Calculated properties

EAM (force field) gives ordered W0.5Mo0.5 [Cmmm] a volume of 15.8 Å³/atom.